DFT results

## monoclinic hafnium(IV) oxide (space group P2_1/c), As_Hf defect, total magnetic moment 1 μB for q = -2 and 0 μB for q = -3
r²SCAN results
remark: one charge is never the lowest (negative U); the same atoms are lower as another defect
mass-weighted displacement ΔQ between charge states -2 and -3: 3.60 amu^½ Å
ΔR_max between charge states -2 and -3: 0.24 Å

## Zr substituting for one Al atom at a depth of 2.2 Å in Al/Ir-terminated IrAl(110)
RPBE on rescaled rev-vdW-DF2 geometries results
remark: the same calculation in rev-vdW-DF2 missed its lab check on pure metals
formation energy of substitutional Zr on the Al site (referenced to the elemental solids): 0.30 eV
E_seg (vs. equivalent site 4.4 Å deep, negative when this site is preferred): -0.36 eV

## ruthenium interstitial in amorphous MgSiO3, q = +2, ensemble mean over amorphous models, lowest-energy site in each
r²SCAN results
remark: a learned potential made the glass
Bader charge of Ru: 1.08 e
net magnetic moment (spin): 1 Bohr magnetons

## CH3CCH(ads) on Ru(10-11)
rev-vdW-DF2 results
shortest interfacial C–Ru bond, adsorbate C to surface Ru: 2.06 Å
intra-adsorbate C–H bond length: 1.10 Å
maximum C–C bond distance in the adsorbate: 1.50 Å

## first intermediate in the aqueous cleavage of the Si-N bond of Si(NH2)3-NHSiH3 (a cluster model of silicon nitride) by OH⁻ with N(CH3)4⁺, 3 further explicit waters, etchant at 1 mol/L, its parts already together, associative path; at this point: adduct
ωB97M-V/SMD//B3LYP-D4 results
Si(central)–N(leaving) Wiberg index: 0.70
partial charge on the central Si from IAO population analysis: 1.70 e
IAO atomic charge on the departing N atom: -1.17 e
new-bond Si–O Wiberg index: 0.50

## Pca2₁ ZrO2 with Lu on 6.25% and Ta on 6.25% of the cation sites, σ = 0, Zr28Lu2Ta2O64 SQS (one configuration), monodomain, direction 1 = longest axis, direction 3 = +P defined from the fluorite structure
HSE results
remark: not checked against measurements
C11: 341 GPa
C22: 397 GPa
C33: 390 GPa
C23: 129 GPa
C13: 98 GPa
C12: 130 GPa

## solid Cu(C5H2F7N2)2 (C5H2F7N2 has SMILES N=C(C(F)=C([NH-])C(F)(F)F)C(F)(F)F), molecular crystal, space group P21/c, 2 formula units per primitive cell
r2SCAN+rVV10//rev-vdW-DF2 results
remark: the same calculation in rev-vdW-DF2 missed its lab check on differences between like compounds; melting and decomposition are ignored
log10 of the 25 °C saturation vapor pressure in Pa: -8.7
log10 of the 50 °C saturation vapor pressure in Pa: -6.5
log10 of the 100 °C saturation vapor pressure in Pa: -3.2
log10 of the 150 °C saturation vapor pressure in Pa: -0.6
sublimation point at 1 Torr: 496 K

## the gas-phase ion-pair formation e⁻ + pyrazine → C4H3N2⁺ (SMILES [c]1cnccn1) + H⁻ + e⁻
r2SCAN-D4//ωB97X-D3(BJ) results
remark: not checked against measurements
thermodynamic energy threshold E_thr at 0 K: 11.60 eV